Computed values

MnGaF$_{5}$ (C2/c) was studied in r²SCAN+U, where its bulk modulus K equals 87 GPa.
Within r2SCAN meta-GGA, Mg3Ag12In (P4/mmm) is found to have an Ag 4d orbital occupancy per atom of 9.9, a centroid of the occupied Ag 4d PDOS (E$_{F}$ = 0) of -5.11 eV, an In 5s orbital occupancy per atom of 1.5, a centroid of the occupied In 5s PDOS (E$_{F}$ = 0) of -5.90 eV, an In 5p orbital occupancy per atom of 2.7 and a centroid of the occupied In 5p PDOS (E$_{F}$ = 0) of -3.26 eV.
KLiTe (P4/nmm) was studied in r²SCAN+rVV10 shifted to the HSE06 gap, where its long-wavelength refractive index equals 2.10, its ion-clamped dielectric constant equals 4.43, its n at 589 nm equals 2.22, its birefringence Δn at long wavelengths equals 0.004, its birefringence (λ = 589 nm) equals 0.006 and its V$_{d}$ equals 12.
Within r2SCAN meta-GGA, CsMg$_{2}$Zn$_{2}$P$_{3}$ (Pmmm) is found to have an energy offset between the first and second valence bands of 0.00 eV.
Ta$_{2}$Ru$_{3}$Pt$_{2}$ (C2/m) was studied in r2SCAN meta-GGA, where its reflectance at 450 nm equals 57 %, its reflectance at 550 nm equals 59 %, its reflectance at 633 nm equals 59 % and its reflectance at 650 nm equals 60 %.
Sr$_{2}$BeUS$_{5}$ (Cmc2$_{1}$) was studied in r2SCAN meta-GGA, where its average Bader volume of Sr equals 18.7 Å3, its average Bader volume of Be equals 2.3 Å3, its average Bader volume of U equals 19.4 Å3 and its average Bader volume of S equals 30.5 Å3.
CaIn2Te4 (Cccm) was studied in r²SCAN+rVV10 shifted to the HSE06 gap, where its long-wavelength refractive index equals 2.99, its ion-clamped dielectric constant equals 8.94, its n at 589 nm equals 3.65, its birefringence Δn at long wavelengths equals 0.381, its birefringence (λ = 589 nm) equals 0.580 and its photon energy at which the direct absorption coefficient reaches 1 μm⁻¹ equals 2.15 eV.
Within r2SCAN meta-GGA, Sc$_{2}$PdSe (Cmcm) is found to have a mean imaginary part of the interband dielectric function from 800 to 2500 nm of 18.
Within r2SCAN meta-GGA, VWCr$_{2}$ (P4/mmm) is found to have a worst-axis ρ$_{0λ}$ of 9.40 ×10⁻¹⁶ Ω m² and a current spin polarisation P of -29 %.
Within r2SCAN meta-GGA, NdCoIn$_{5}$ (P4/mmm) is found to have a worst-axis ρ$_{0λ}$ of 31.1 ×10⁻¹⁶ Ω m².
Within r2SCAN meta-GGA, BaDy$_{2}$O$_{4}$ (Pnma) is found to have an average Bader volume of Ba of 22.2 Å3, an average Bader volume of Dy of 13.6 Å3 and an average Bader volume of O of 14.8 Å3.
MgZn$_{3}$W$_{4}$O$_{16}$ (P2) was studied in HSE06 hybrid DFT, where its computed E$_{g}$ (with SOC) equals 4.48 eV.
C$_{10}$H$_{6}$N$_{4}$O$_{5}$Zn (P-1) was studied in r²SCAN+rVV10, where its elastic modulus c$_{44}$ equals 44.7 GPa, its elastic modulus c$_{55}$ equals 13.4 GPa, its elastic modulus c$_{66}$ equals 18.3 GPa, its elastic modulus c$_{14}$ equals 3.3 GPa, its elastic modulus c$_{15}$ equals 4.6 GPa and its elastic modulus c$_{16}$ equals 4.4 GPa.
C$_{8}$H$_{12}$ClN$_{3}$O$_{3}$S (P2$_{1}$) was studied in r²SCAN + spin-orbit coupling, where its spin-orbit-induced spin splitting in the valence band equals 0.00 meV and its conduction-band spin splitting equals 0.00 meV.
kyawthuite (BiSbO$_{4}$) was studied in r²SCAN shifted to the HSE06 gap, where its long-wavelength refractive index equals 2.14, its ion-clamped dielectric constant equals 4.57, its n at 589 nm equals 2.19, its birefringence Δn at long wavelengths equals 0.070, its birefringence (λ = 589 nm) equals 0.076 and its V$_{d}$ equals 29.
VIrSi (Pnma) was studied in r2SCAN meta-GGA, where its average volume per atom equals 14 Å^3/atom.